1. diffusion of the pair of substitutional P and a vacancy on Si sites along the Σ5 (310)[001] symmetric tilt grain boundary in fluorite NiSi2: PBEsol (remark: not checked against measurements) segregation energy from the same defect in bulk NiSi2 (negative if bound) -0.63 eV